Compound & Space group & System & Theory & Remark & Result \\
\hline
amorphous In-Ga oxide (In:Ga = 1:1) & - & O atom (bonded to 3 Ga at 1.85 to 2.08 Å), defect-free, quenched sample 1 & r2SCAN & such values missed their lab check; a learned potential made the glass & oxygen-17 quadrupolar coupling C_Q 5.41 MHz; asymmetry parameter η of the electric field gradient tensor 0.79 \\
1T-hafnium(IV) sulfide & P-3m1 & B_i defect, under the most favourable growth conditions for the dopant, Δμ_B = -0.16 eV relative to the elemental phase & r2SCAN+rVV10 with HSE06 band edges + a hydrogenic model with r2SCAN's band mass & a lower state may be missing; not checked against measurements & E_f(q = +2, E_F = E_VBM) 0.18 eV; E_f(q = +1, E_F = E_VBM) 1.94 eV; E_f(q = 0, E_F = E_VBM) 3.77 eV \\
gas-phase SnCl2(NH2) fragmenting into SnCl(NH2) and atomic chlorine & - & - & CCSD(T)//ωB97X-D3(BJ) & not checked against measurements & bond dissociation energy at 0 K 1.85 eV \\
elemental ruthenium & P63/mmc & cleavage along a (0001) plane decorated with H interstitials, 1 H per 4 primitive in-plane unit cells (planar density 3.95 × 10¹⁴ cm⁻²), electrically neutral cell, fracture plane between layers initially 2.13 Å apart & r2SCAN+rVV10 on r2SCAN geometries & not checked against measurements & relaxed W_sep (total for the two surfaces) 5.91 J m-2 \\
pristine am-Al2O3 surface & - & C atom (in C2H6Al; bonded to 3 H and Al) of reacted AlMe2Cl (split into C2H6Al (on Al and O) and Cl (on Al)), 0.90 nm⁻² coverage & r2SCAN ΔSCF on r2SCAN+rVV10 geometries & its lab check passed, but had no case like this; one small patch, and a learned potential made the glass; other products may be lower & C 1s XPS peak position on a binding-energy scale zeroed at the adsorbate-free surface's vacuum level and calibrated with one measured line 289.58 eV \\
freestanding (110)-oriented ZrO2 thin film 8 cation layers thick, cut from the ferroelectric orthorhombic Pca2_1 phase & - & polar axis along c, 3 O replaced by NH on each surface per 37 Å² cell & r2SCAN+rVV10 & not checked against measurements; sensitive to the arrangement of H & ECoN in cation layer 7 (numbered from the side with the higher vacuum level) 5.9; ECoN in cation layer 8 (numbered from the side with the higher vacuum level) 5.4 \\
the reaction CHNH2* → NH2* + CH* on Ir(111) precovered with 9.7 F per nm² & - & 1.03 nm² cell & optB88-vdW//rev-vdW-DF2 & the same calculation in rev-vdW-DF2 missed its lab check on clean surfaces' barriers & E_a from the adsorbed reactant 1.40 eV; reverse activation energy relative to the separately adsorbed products 1.02 eV; ΔE_a,app (covered − clean), with gas-phase reference states -0.75 eV \\
amorphous In2O3 (a-In2O3) & - & O atom (bonded to 4 In; 3.25 Å from the defect) at an O vacancy holding one H (charge +1; as H on metal; the missing O was bonded to 3 In; nearest metals In at 2.2 Å, In at 2.2 Å, In at 2.3 Å, In at 3.8 Å and In at 3.8 Å) & r2SCAN & such values missed their lab check; a learned potential made the glass & oxygen-17 quadrupolar coupling C_Q 3.41 MHz; asymmetry parameter η of the electric field gradient tensor 0.46 \\
amorphous InGaZnO4 quenched at 3 K/ps & - & O atom (bonded to 2 In and 1 Zn; 3.13 Å from the defect) at an O vacancy holding one H (charge -1; as H on metal; the missing O was bonded to 3 Ga; nearest metals Ga at 1.9 Å, Ga at 2.4 Å, Ga at 2.5 Å, Ga at 2.7 Å and Zn at 3.4 Å) & LAK on r2SCAN geometries & such values missed their lab check; a learned potential made the glass; it may ionize in a larger cell; metals trap two of the electrons, and in HSE06 such forms are almost never as stable as charge +1 & oxygen-17 quadrupolar coupling C_Q 6.14 MHz \\
WOBr3* on W(110) & - & - & RPBE//rev-vdW-DF2 & the same calculation in rev-vdW-DF2 missed its lab check; a bond is so stretched that an adsorbate may be little more than its pieces; some starts fell apart, so it may be short-lived & adsorption energy, with more negative values meaning stronger binding -3.40 eV; reaction energy to form it from solid tungsten and gaseous HBr, H2O and H2 -4.03 eV \\
gaseous Zr2F8, the dimer of ZrF4 & - & from the crystal with space group P42/m, 8 formula units per primitive cell & rev-vdW-DF2 & - & dipole moment μ 0.00 D; lowest harmonic vibrational wavenumber 26 1/cm \\
gaseous GaCl3(NH3)⁻ & - & doublet, in loosely held pieces, anion of: amminetrichlorogallium & ωB97X-D3(BJ) & - & ZPE correction 1.077 eV; lowest vibrational frequency in the harmonic approximation 64 1/cm; maximum harmonic vibrational wavenumber 3591 1/cm \\
I on Se's site in free-standing monolayer 1T-PtSe2 & - & - & HSE06 & such values missed their lab check & charge-state transition level (0/1+) referenced to the VBM 0.97 eV; charge-state transition level (0/1+) under the CBM 1.01 eV; vacuum-referenced (+1/0) charge transition level -5.17 eV; charge-state transition level (1-/0) referenced to the VBM 1.86 eV; charge-state transition level (1-/0) under the CBM 0.12 eV; vacuum-referenced (0/-1) charge transition level -4.28 eV \\
electron-attachment-induced cleavage of vapor-phase TiF4(OH2) into neutral TiF3(OH2) and the atomic fluorine anion & - & - & B2GP-PLYP-D3(BJ)//ωB97X-D3(BJ) & not checked against measurements & thermochemical threshold at 0 K 2.09 eV \\
alpha-cristobalite SiO2 (101) surface, single silanol coverage 4.9 /nm² & - & reaction O-AlMe2* + H2O → O-AlMe(OH)* + CH4 (co-reactant's ligand exchange; following O-H* + AlMe3 → O-AlMe2* + CH4; the grafted Al is bonded to one O and one OH of the surface), 1.63 nm² surface cell & ωB97M-V//r2SCAN+rVV10 with a CCSD(T) cluster correction & r2SCAN+rVV10 missed its lab check on barriers & E_a (relative to the adsorbed state) 1.02 eV; apparent barrier referenced to separated reactants 0.13 eV; energy barrier of the reverse surface reaction, from adsorbed products 1.25 eV \\
Ti2AlC & P63/mmc & cobalt diffusion by exchange with a vacancy, Al-site substitutional–vacancy pair, vacancy also on the Al site & optB86b-vdW on r2SCAN geometries & the same calculation in r2SCAN missed its lab check; a lower path may be missing; diffusion in real samples may be far faster & Q with thermal equilibrium vacancies (relative to bulk Al) 3.57 eV \\
amorphous In-Zn-O with In:Zn = 1:2 & - & Zn atom (neighbours O at 1.90, 1.91 and 1.95 Å; H at 1.85 Å; nearest metal In at 3.04 Å; 1.85 Å from the defect) at an O vacancy holding two H (charge +2; as one H on metal and a hydroxyl; the missing O was bonded to 2 In and 2 Zn; nearest metals Zn at 1.9 Å, In at 2.0 Å, In at 2.3 Å, Zn at 3.0 Å and Zn at 3.5 Å) & HSE06 on r2SCAN geometries & such values missed their lab check; a learned potential made the glass & zinc-67 quadrupolar coupling C_Q 30.6 MHz; asymmetry parameter η of the electric field gradient tensor 0.51 \\
H-covered Ge(111) & - & reaction SiHCl3(g) + H* → SiHCl2* + HCl(g) (exchange with a surface group; the two bonds swap partners) at a surface Ge atom, 1.25 nm² cell & r2SCAN+rVV10 & not checked against measurements & E_a (relative to the adsorbed state) 1.98 eV; apparent barrier referenced to separated reactants 1.74 eV; energy barrier of the reverse surface reaction, from adsorbed products 1.46 eV; effective energy barrier including the desorption step (largest climb from any state to any later state) 1.98 eV \\
OH-terminated amorphous HfO2 (6.7 OH nm⁻²) & - & reaction O-H* + Hf(NMe2)4 → O-Hf(NMe2)3* + HNMe2 (Hf(NMe2)4 = tetrakis(dimethylamido)hafnium) at a full inhibitor layer of (diethylamino)trimethylsilane (bound by SiMe3(NEt2) + H* → SiC3H9* + C4H11N; 2.5 per nm²), less one molecule per cell,, 1.19 nm² supercell & optB88-vdW//r2SCAN+rVV10 & not checked against measurements; includes a rearrangement of the surface; one patch of a glass that a learned potential made & reaction energy to the fully separated products, referenced to the separated reactants -1.54 eV \\
a 4-atom Mo cluster on monolayer h-BN & - & lowest form found, unreacted with the surface & rev-vdW-DF2 & the same calculation in r2SCAN+rVV10 missed its lab check & energy released per atom when isolated adatoms aggregate into the cluster (positive if exothermic) 3.01 eV; detachment energy of one atom to an isolated adatom 4.35 eV; formation energy per atom with respect to bulk metal 3.50 eV; per-atom atomization energy of the supported cluster, to free atoms and the bare surface 3.26 eV; dissociation energy into adsorbed 2-atom and 2-atom clusters 3.24 eV \\
process MoF2Cl4(g) + e⁻ → MoF2Cl3(g) + Cl⁺(g) + 2e⁻ & - & - & PBE0-D3(BJ)//ωB97X-D3(BJ) & not checked against measurements & thermochemical threshold at 0 K 14.45 eV \\
gas-phase reaction BiMe2(iBu) → BiMe2 + iBu & - & - & a collision-limit estimate on PBE0-D3(BJ) & not checked against measurements & upper-bound log10 k(p→∞) at 200 °C, with k in s⁻¹ -2.3; upper-bound log10 k(p→∞) at 300 °C, with k in s⁻¹ 1.6; upper-bound log10 k(p→∞) at 400 °C, with k in s⁻¹ 4.3 \\
10-cation-layer free-standing (11-20) slab of hexagonal wurtzite GaN (P63mc) & - & bare slab, in-plane cell relaxed, areas from the unrelaxed cell & one-shot HSE06 on r2SCAN+rVV10 orbitals and geometries & not checked against measurements; the k-mesh can miss a band edge & E_ea relative to the bulk conduction-band edge (mean of both sides) 3.48 eV \\
amorphous In-Ga-O with In:Ga = 3:1 & - & O atom (bonded to 4 In; 2.87 Å from the defect) at an O vacancy holding one H (charge +1; as H on metal; the missing O was bonded to 4 In; nearest metals In at 2.1 Å, In at 2.2 Å, In at 2.3 Å, In at 3.0 Å and Ga at 3.3 Å) & r2SCAN & not checked against measurements; a learned potential made the glass; without the cell's charged background, about 0.2 eV higher per unit of positive charge; with the core hole its sign may differ & O 1s XPS binding energy shift (initial-state approximation) referenced to the mean of all O sites in the defect-free film 0.22 eV; O 1s binding energy shift in the initial-state approximation, relative to the same atom without the defect 0.03 eV \\